First-principles data

According to r2SCAN meta-GGA, Nb14TaTi in Cmmm, No. 65 has a permittivity at 633 nm (ε1) of -3.5 and a permittivity at 633 nm (ε2) of 16.

According to r2SCAN meta-GGA, Hf3In2PdPt2Zn in Amm2, No. 38 has a permittivity at 633 nm (ε1) of 12 and a permittivity at 633 nm (ε2) of 28.

According to r2SCAN meta-GGA, Al2Co2MnPt2Ti in P-4m2, No. 115 has a permittivity at 633 nm (ε1) of 19 and a permittivity at 633 nm (ε2) of 20.

At the r2SCAN meta-GGA level, Al19Co6Pr2 in C2/m, No. 12 shows a permittivity at 633 nm (ε1) of 7.4 and a permittivity at 633 nm (ε2) of 21.

According to r2SCAN meta-GGA, In7Sn3 in C2/m, No. 12 has a permittivity at 633 nm (ε1) of -31 and a permittivity at 633 nm (ε2) of 22.

According to r2SCAN meta-GGA, CaZn11 in I41/amd, No. 141 has a permittivity at 633 nm (ε1) of -16 and a permittivity at 633 nm (ε2) of 49.

At the r2SCAN meta-GGA level, AlNdPt in Pnma, No. 62 shows a permittivity at 633 nm (ε1) of -2.4 and a permittivity at 633 nm (ε2) of 16.

According to r2SCAN meta-GGA, AuInYb in P-62m, No. 189 has a permittivity at 633 nm (ε1) of -6.8 and a permittivity at 633 nm (ε2) of 20.

According to r2SCAN meta-GGA, Mg2Rh5InB2 in P4/mbm has a permittivity at 633 nm (ε1) of 1.9 and a permittivity at 633 nm (ε2) of 18.

According to r2SCAN meta-GGA, NPdZr2 in Cmcm, No. 63 has a permittivity at 633 nm (ε1) of -0.51 and a permittivity at 633 nm (ε2) of 22.

According to r2SCAN meta-GGA, Ni6PSb2 in P-62m, No. 189 has a permittivity at 633 nm (ε1) of -3.9 and a permittivity at 633 nm (ε2) of 23.

According to r2SCAN meta-GGA, Ba2Ga3Si in Fmmm, No. 69 has a permittivity at 633 nm (ε1) of 4.3 and a permittivity at 633 nm (ε2) of 16.

According to r2SCAN meta-GGA, Al2Sc5Sn in I4/mcm, No. 140 has a permittivity at 633 nm (ε1) of -2.8 and a permittivity at 633 nm (ε2) of 13.

At the r2SCAN meta-GGA level, Au3Hf2Pd3 in R32, No. 155 shows a permittivity at 633 nm (ε1) of 17 and a permittivity at 633 nm (ε2) of 29.

According to r2SCAN+rVV10, Na2Sn3Te6 in C2/m, No. 12 has a permittivity at 633 nm (ε1) of 9.1 and a permittivity at 633 nm (ε2) of 6.6.

According to r2SCAN+rVV10, BCl2Hf2 in R-3m, No. 166 has a permittivity at 633 nm (ε1) of 3.0 and a permittivity at 633 nm (ε2) of 4.7.